gas-phase N2⁺ formation via e⁻ + AuCl(N2) → AuCl + N2⁺ + 2e⁻ | PBE0-D3(BJ)//ωB97X-D3(BJ) (remark: not checked against measurements) | 0 K thermochemical limit for the reaction 17.02 eV
gas-phase DEA reaction HNSi + e⁻ → NH + Si⁻, parent molecule: iminosilylene | CCSD(T)//ωB97X-D3(BJ) (remark: not checked against measurements) | 0 K thermochemical limit for the reaction 5.09 eV
the gas-phase dissociative ionization e⁻ + Si(CF3)F → SiF⁺ + CF3 + 2 e⁻ | PBE0-D3(BJ)//ωB97X-D3(BJ) (remark: not checked against measurements) | 0 K thermochemical limit for the reaction 10.34 eV
gas-phase dissociative electron attachment e⁻ + FeCp(NH2) → FeCp + NH2⁻ | B2GP-PLYP-D3(BJ)//ωB97X-D3(BJ) (remark: not checked against measurements; a ground state's spin is unsure) | 0 K thermochemical limit for the reaction 2.95 eV
reaction TiOCl(g) + e⁻ → TiCl⁺(g) + O(g) + 2e⁻ | ωB97M-V//ωB97X-D3(BJ) (remark: not checked against measurements; unsure, as CCSD(T) disagrees) | 0 K thermochemical limit for the reaction 13.79 eV
gas-phase electron-impact dissociative ionization BHBr2 + e⁻ → Br⁺ + BHBr + 2e⁻ | PBE0-D3(BJ)//ωB97X-D3(BJ) (remark: not checked against measurements) | 0 K thermochemical limit for the reaction 16.13 eV
gas-phase dissociative ionization e⁻ + Zn(MeCp)2 → Zn(MeCp)⁺ + MeCp + 2 e⁻ | PBE0-D3(BJ)//ωB97X-D3(BJ) (remark: not checked against measurements) | 0 K thermochemical limit for the reaction 9.83 eV
the gas-phase dissociative electron attachment e⁻ + Al(SiH3)Cl → AlCl + SiH3⁻ | ωB97M-V//ωB97X-D3(BJ) (remark: not checked against measurements) | 0 K thermochemical limit for the reaction -0.58 eV
the gas-phase dissociative ionization e⁻ + FeF(CO)2 → FeF(CO)⁺ + CO + 2 e⁻ | B2GP-PLYP-D3(BJ)//ωB97X-D3(BJ) (remark: not checked against measurements; a ground state's spin is unsure; spin-contaminated) | 0 K thermochemical limit for the reaction 8.46 eV
the gas-phase dissociative ionization e⁻ + CClBrI → CClBr + I⁺ + 2 e⁻ | PBE0-D3(BJ)//ωB97X-D3(BJ) (remark: not checked against measurements) | 0 K thermochemical limit for the reaction 12.27 eV
gas-phase dissociative ionization e⁻ + SnCl2(NCMe) → SnCl2 + MeCN⁺ + 2 e⁻, NCMe: acetonitrile | CCSD(T)//ωB97X-D3(BJ) (remark: not checked against measurements) | 0 K thermochemical limit for the reaction 12.72 eV
the gas-phase dissociative ionization e⁻ + (CF3)2C=CH2 → CF3CCH2⁺ + CF3 + 2 e⁻, parent molecule: hexafluoroisobutene | ωB97M-V//ωB97X-D3(BJ) | 0 K thermochemical limit for the reaction 13.72 eV
gas-phase dissociative electron attachment e⁻ + IrCp → Ir + Cp⁻ | CCSD(T)//ωB97X-D3(BJ) (remark: not checked against measurements; includes a large, rough spin-orbit shift) | 0 K thermochemical limit for the reaction 1.22 eV
the gas-phase dissociative ionization e⁻ + IrHF → IrF⁺ + H + 2 e⁻ | ωB97M-V//ωB97X-D3(BJ) (remark: not checked against measurements; a ground state's spin is unsure) | 0 K thermochemical limit for the reaction 12.19 eV
gas-phase ion-pair formation e⁻ + SnCl3(NEtMe) → SnCl3⁻ + NEtMe⁺ (rearranged) + e⁻ | r²SCAN-D4//ωB97X-D3(BJ) (remark: not checked against measurements) | 0 K thermochemical limit for the reaction 3.58 eV
gas-phase dissociative ionization e⁻ + SiH2(NEt2)2 → SiH2(NEt2) + NEt2⁺ (rearranged) + 2 e⁻ | PBE0-D3(BJ)//ωB97X-D3(BJ) (remark: not checked against measurements) | 0 K thermochemical limit for the reaction 8.89 eV
gas-phase dissociative ionization e⁻ + AsH(iPr) → As(iPr)⁺ + H + 2 e⁻ | CCSD(T)//ωB97X-D3(BJ) (remark: not checked against measurements) | 0 K thermochemical limit for the reaction 10.91 eV
gas-phase dissociative ionization e⁻ + BF3(NCMe) → BF3 + MeCN⁺ + 2 e⁻, NCMe: acetonitrile | ωB97M-V//ωB97X-D3(BJ) (remark: not checked against measurements) | 0 K thermochemical limit for the reaction 12.17 eV
gas-phase dissociative ionization e⁻ + HfCpBr2 → HfCpBr + Br⁺ + 2 e⁻ | r²SCAN-D4//ωB97X-D3(BJ) (remark: not checked against measurements; a ground state's spin is unsure) | 0 K thermochemical limit for the reaction 16.54 eV
gas-phase electron-impact dissociative ionization S(O)H2 + e⁻ → O⁺ + H2S + 2e⁻ | PBE0-D3(BJ)//ωB97X-D3(BJ) (remark: not checked against measurements) | 0 K thermochemical limit for the reaction 16.62 eV
the gas-phase dissociative electron attachment e⁻ + SnFCl3 → SnFCl2⁻ + Cl | B2GP-PLYP-D3(BJ)//ωB97X-D3(BJ) (remark: not checked against measurements) | 0 K thermochemical limit for the reaction -0.64 eV
dissociative (e,2e) ionization of gas-phase Rh(CO) to Rh⁺ and neutral CO | r²SCAN-D4//ωB97X-D3(BJ) (remark: not checked against measurements; an atom's spin-orbit lowering may be too small) | 0 K thermochemical limit for the reaction 10.12 eV
the gas-phase dissociative ionization e⁻ + HfCp(NH2)2 → HfCp(NH2) + NH2⁺ + 2 e⁻ | B2GP-PLYP-D3(BJ)//ωB97X-D3(BJ) (remark: not checked against measurements) | 0 K thermochemical limit for the reaction 15.55 eV
HfCl3⁻ + H dissociation channel of electron attachment to an isolated HfHCl3 molecule | CCSD(T)//ωB97X-D3(BJ) (remark: not checked against measurements) | 0 K thermochemical limit for the reaction 1.81 eV
the gas-phase dissociative electron attachment e⁻ + YOF → YO + F⁻ | B2GP-PLYP-D3(BJ)//ωB97X-D3(BJ) (remark: not checked against measurements) | 0 K thermochemical limit for the reaction 2.50 eV
gas-phase DEA reaction MoF2Cl2 + e⁻ → MoF2Cl + Cl⁻ | CCSD(T)//ωB97X-D3(BJ) (remark: not checked against measurements) | 0 K thermochemical limit for the reaction -0.27 eV
gas-phase dissociative ionization e⁻ + S(OH)(OiPr) → S(OH)⁺ + OiPr + 2 e⁻ | B2GP-PLYP-D3(BJ)//ωB97X-D3(BJ) (remark: not checked against measurements) | 0 K thermochemical limit for the reaction 12.12 eV
gas-phase ion-pair formation e⁻ + tBuNHNH2 → (CH3)3CNNH2⁺ + H⁻ + e⁻, parent molecule: tert-butylhydrazine | CCSD(T)//ωB97X-D3(BJ) (remark: not checked against measurements) | 0 K thermochemical limit for the reaction 9.23 eV
dipolar dissociation (DD) channel e⁻ + CrO2Br → O⁻ + [CrOBr]⁺ + e⁻ (gas phase) | B2GP-PLYP-D3(BJ)//ωB97X-D3(BJ) (remark: not checked against measurements; the double hybrid and the other functionals disagree; spin-contaminated; a ground state's spin is unsure) | 0 K thermochemical limit for the reaction 13.29 eV
gas-phase dissociative electron attachment e⁻ + SnCl2(NMe3) → SnCl(NMe3) + Cl⁻ | B2GP-PLYP-D3(BJ)//ωB97X-D3(BJ) (remark: not checked against measurements) | 0 K thermochemical limit for the reaction 0.64 eV
GeO⁻ + O dissociation channel of electron attachment to an isolated GeO2 molecule | B2GP-PLYP-D3(BJ)//ωB97X-D3(BJ) (remark: not checked against measurements) | 0 K thermochemical limit for the reaction 2.77 eV
gas-phase DEA reaction ReOF2 + e⁻ → ReOF + F⁻ | r²SCAN-D4//ωB97X-D3(BJ) (remark: not checked against measurements) | 0 K thermochemical limit for the reaction 2.32 eV